DFT results

When Ga4CuRu (Pmmm, no. 47) ((001) plane strained biaxially by +1.5%) is calculated with GGA-PBE, the calculated E_gap is 0.00 eV.
When LaYNb2O8 (P2) (+0.75% biaxial strain in the (100) plane) is calculated with HSE06@PBE, the calculated E_gap is 5.37 eV.
When NiVHf2Si4 (Pm, no. 6) is calculated with r²SCAN, the calculated E_gap is 0.00 eV.
We ran GGA-PBE on CuAl7 (Pmmm) and found that its calculated E_gap is 0.00 eV.